lone Mo adatom on 1.5% biaxially compressed Ir(111) by r²SCAN+rVV10 (remark: not checked against measurements) -> lowest hopping diffusion barrier 0.527 eV
Bi_3 on one layer of hexagonal BN (h-BN), lowest flat-lying form by r²SCAN+rVV10 -> d_min(Bi-Bi) in the cluster 2.86 angstrom, shortest interatomic distance to N in the surface 3.55 angstrom, Σq_Bader over the cluster atoms 0.06 e, net Hirshfeld spin moment of the cluster 1.0 Bohr magnetons, adhesion energy relative to the free cluster frozen in its supported geometry (positive = bound) 0.51 eV
gaseous WF4(NEtMe), name: (ethylmethylamido)tetrafluorotungsten by ωB97M-V//ωB97X-D3(BJ) (remark: not checked against measurements) -> adiabatic ionization energy (AIE) 7.80 eV
Me-amd transfer from adsorbed Al(N(CH3)2)2(Me-amd) to the Al/Co-terminated CoAl(110) surface (leaving adsorbed Al(N(CH3)2)2), Me-amd: N,N'-dimethylacetamidinate by RPBE//rev-vdW-DF2 (remark: the program warned about an electronic state; the reactant is unbound in this method, so this means little) -> activation energy (Ea) relative to the adsorbed reactant state 0.36 eV
gaseous PdI2, name: palladium diiodide by ωB97M-V//ωB97X-D3(BJ) (remark: not checked against measurements) -> vertical IE 8.91 eV, adiabatic ionization energy (AIE) including structural rearrangement of the cation 8.43 eV, electron affinity (adiabatic) 4.08 eV
pseudomorphic Rh film on the bare Ta-terminated θ-TaN(0001) surface by r²SCAN+rVV10 (remark: this method missed its lab check on wetting; the slab's magnetism may be an artefact) -> ΔEf (ML 1) per atom vs. unstrained bulk metal, negative for wetting -1.19 eV, energy per atom to add ML 2, referenced to strain-free bulk metal 0.69 eV, energy per atom to add ML 3, referenced to strain-free bulk metal 0.23 eV, difference in surface energy between the 1 ML-covered and clean substrate, film atoms referenced to the bulk metal -2.57 J/m2, mean adatom binding energy in the first ML, gas-phase atom reference (positive = bound) 6.98 eV
amorphous oxide with a metal composition of In:Ga:Zn = 2:1:2, O atom (bonded to 3 In and 1 Zn; to 2 In and 1 Zn without the defect; 2.45 Å from the defect) at interstitial H (charge -1; as H on metal; nearest metals In at 1.9 Å, In at 2.0 Å, Zn at 3.1 Å, Zn at 3.2 Å and In at 3.3 Å) by r2SCAN meta-GGA (remark: not checked against measurements; a learned potential made the glass; the structure isn't a minimum in HSE06; usually not the lowest form at this charge; without the cell's charged background, about 0.2 eV higher per unit of positive charge; with the core hole its sign may differ) -> initial-state ΔBE(O 1s) vs. the O mean in the defect-free film -0.56 eV, defect-induced initial-state shift in the O 1s binding energy of the same atom 0.08 eV
m-HfO2 (011) slab in vacuum (P21/c, 8 cation layers), with 1 × (3 O replaced by 2 N) on each face per 37 Å² cell by r²SCAN+rVV10 (remark: not checked against measurements) -> mean bond length of N bound to 4 cations (inside the film) 2.10 Å, mean Bader charge of N bound to 4 cations (inside the film) -1.64 e